Calculated properties

crystal  system  functional  result
third transition state in the aqueous cleavage of the Sn-O bond of Sn(CH3)(OH)2-OSn(OH)2CH3 (a cluster model of a tin-oxo resist) by HF2⁻ with NH4⁺  3 further explicit waters, etchant at 1 mol/L, its parts already together, a path on which the metal first binds the new group; at this point: 2 H transfers  B3LYP-D4/C-PCM  d(Sn–O) for the bond to the leaving group 2.229 Å; abs(ν_imag) 192 cm^-1
first transition state in the aqueous cleavage of the Sn-O bond of Sn(OH)3-OZn(OH)(H2O)2 (a cluster model of an oxide of In, Ga, Zn or Sn, such as IGZO or ITO) by HCl  3 further explicit waters, etchant at 1 mol/L, its parts already together, a path on which the metal first binds the new group; at this point: Sn-Cl forms  B3LYP-D4/C-PCM  d(Sn–O) for the bond to the leaving group 2.121 Å; abs(ν_imag) 66 cm^-1; length of the partially formed Sn-Cl bond 3.309 Å; angle between the forming bond and the leaving-group bond 69 degrees
the first transition state in the aqueous cleavage of the Sn-O bond of Sn(CH3)(OH)2-OSn(OH)2CH3 (a cluster model of a tin-oxo resist) by H2O2 (keeping its O-O bond)  3 further explicit waters, etchant at 1 mol/L, a path on which the metal first binds the new group; at this point: Sn-O forms and 2 H transfers  B3LYP-D4/C-PCM  d(Sn–O) for the bond to the leaving group 2.019 Å; abs(ν_imag) 559 cm^-1; length of the partially formed Sn-O bond 2.259 Å; angle between the forming bond and the leaving-group bond 80 degrees
the transition state in the aqueous cleavage of the Sn-O bond of Sn(OH)3-OIn(OH)2(H2O) (a cluster model of an oxide of In, Ga, Zn or Sn, such as IGZO or ITO) by OH⁻  3 further explicit waters, etchant at 1 mol/L, hydrolysis; at this point: Sn-O breaks  B3LYP-D4/C-PCM  d(Sn–O) for the bond to the leaving group 3.187 Å; abs(ν_imag) 88 cm^-1